Simulation summary

formula	case	method	remark	spin-up minus spin-down electron count in the atom's Voronoi cell [electrons]
α-quartz germania	silicon–yttrium complex (Si_Ge–Y_Ge), charge 0, spin 1/2, about C1 symmetry, nucleus: Si with 4 O at 1.58 to 1.64 Å, part of the defect, 3.66 Å from the atom with the most spin	r²SCAN on HSE06 geometries	a lower, rearranged state exists	0.000
4H-silicon carbide	boron–fluorine complex (B_Si–F_C), 4H polytype, charge +1, spin 1/2, on the hexagonal site of Si and the quasi-cubic site of C, about C1 symmetry, nucleus: C with 4 Si at 1.88 to 1.89 Å, 4.59 Å from the atom with the most spin	r²SCAN on HSE06 geometries	this charge is never the stable one	0.015